Crystal & Symmetry & Functional & Calculated electronic band gap [eV] \\
\hline
Ni7O8 & Fm-3m & DFT (r2SCAN) & 0.98 \\